Compound, Case, Functional, Remark, Result
"hydroxylated rutile SnO2(110), with 4.7 terminal OH and 4.7 bridging OH per nm²", "inhibitor layer of butanethiol (bound by BuSH + OH* → C4H9S* + H2O), surface cell area 1.29 nm²", HSE06-D3(BJ)//r²SCAN+rVV10, r2SCAN+rVV10 missed its lab check on layers' densities and losses; this layer may not form, stepwise reaction energy per added molecule for a coverage increase from 0 to 0.8 molecules/nm² -0.49 eV; stepwise reaction energy per added molecule for a coverage increase from 0.8 to 1.6 molecules/nm² -0.56 eV; stepwise reaction energy per added molecule for a coverage increase from 1.6 to 2.3 molecules/nm² -0.37 eV; stepwise reaction energy per added molecule for a coverage increase from 2.3 to 3.1 molecules/nm² -0.34 eV; stepwise reaction energy per added molecule for a coverage increase from 3.1 to 3.9 molecules/nm² 0.29 eV
interstitial O at the asymmetric 52.2° grain boundary (3 -4 0)/(2 -11 10) (Σ75) in fcc Cu, "site ranked 50 of 96 from the most stable by a learned potential, 1.04 solute atoms per nm²", r2SCAN, not checked against measurements, "binding energy relative to the solute's most stable bulk Cu site, negative when bound -0.80 eV"
bare Rh(111), "surface Rh atom (bonded to 9 Rh, and to N of the adsorbate; 0.2 Å above the adsorbate-free surface's top heavy atom; one of 2 alike) beside intact adsorbed Sn(NMe2)4, coverage 1.01 per nm²", r²SCAN ΔSCF on r²SCAN+rVV10 geometries, "its lab check passed, but had no case like this; partly dissociated, with a bond stretched by over 18%; at best metastable, as a reacted form is lower", "Rh 3d5/2 core-level binding energy relative to EF (calibrated against one experimental peak) 307.25 eV; Rh 3d5/2 binding energy shift relative to the substrate peak 0.03 eV; initial-state contribution to the substrate-referenced rhodium 3d5/2 binding-energy shift -0.19 eV; Rh 3d5/2 XPS shift due to final-state effects, measured from the substrate's own peak 0.22 eV"
N on O's site in amorphous In-Ga oxide (In:Ga = 2:1), "at an O site originally bonded to Ga at 1.83 Å, In at 2.03 Å, In at 2.11 Å", r2SCAN, "a learned potential made the glass; not checked against measurements, and a related check on crystals missed; the RPA puts such levels lower in energy; one site in one model", Ec − ε(1+/1−) 0.38 eV
a-Al2O3 slab with 7.2 surface OH per nm², "reaction O-H* + HBpin → O-B(pin)* + H2 (HBpin = pinacolborane), 1.11 nm² supercell, gas pressure 10 Pa", transition-state theory on r²SCAN+rVV10, this method missed its lab check on sticking probabilities; a higher saddle may lie on the way; includes a surface proton's move; one patch of a glass that a learned potential made; other bonds change too; the slab has a lower form, "Arrhenius activation energy at 250 °C, relative to the adsorbed state 0.73 eV; log₁₀ of the Arrhenius prefactor for the surface reaction starting from the adsorbed state, in s⁻¹, at 250 °C 12.6; decadic logarithm of the rate coefficient in s⁻¹ for reaction out of the adsorbed state at 250 °C 5.6"
amorphous InGaZnO_x (In/Ga/Zn molar ratio 5/1/3), "O atom (bonded to 3 In; to 3 In and 1 Ga without the defect; 3.00 Å from the defect) at an O vacancy holding two H (charge 0; as two H on metals; the missing O was bonded to 3 In and 1 Zn; nearest metals In at 1.9 Å, In at 2.5 Å, In at 2.5 Å, Zn at 2.6 Å and In at 3.6 Å)", LAK on r²SCAN geometries, such values missed their lab check; a learned potential made the glass, nuclear quadrupole coupling constant C_Q of ¹⁷O 2.88 MHz
cubic strontium titanate, Cr interstitial defect (Cr_i), DD-RSH-CAM, a lower state may be missing; this method missed its lab check on levels, "zero-phonon line energy E_ZPL for capture of an electron by the defect with charge +3 2.43 eV; relaxation energy E_rel (electron capture, initial charge +3) 2.59 eV; ⟨ħω⟩ (e⁻ capture, initial q = +3) 49 meV; lower limit of the Huang-Rhys parameter for electron capture at q = +3 53.2; classical barrier height Eb for radiationless electron capture at defect charge +3 0.00 eV"
reaction C2H4* → 2 CH2* on Ni-terminated δ-Ni2Si(100) (axes b < a < c), -, harmonic transition-state theory on optB88-vdW//rev-vdW-DF2, the same calculation in rev-vdW-DF2 missed its lab check on barriers, "log10 of the forward rate constant in s⁻¹ at 200 °C -6.8; log10 of the forward rate constant in s⁻¹ at 300 °C -3.6; log10 of the forward rate constant in s⁻¹ at 400 °C -1.2; log10 of the backward rate constant in site⁻¹ s⁻¹ at 300 °C and unit coverages 5.4; log10 γ at 300 °C, γ = reaction probability per gas-surface collision -8.5"